Calculations on CoCuPd8 in #65 (at a pressure of 3 GPa) with HSE06 yield a net magnetic moment of 0.47 μB per atom.
With PBEsol, we obtain for Cs2CrF5 in #123 a net magnetic moment of 0.00 μB per atom.
Calculations on Mg2Ti3Ag in P4/mmm with WC yield a net magnetic moment of 0.24 μB per atom.
With r2SCAN, we obtain for EuCa2Zn2 in #65 a net magnetic moment of 1.57 μB per atom.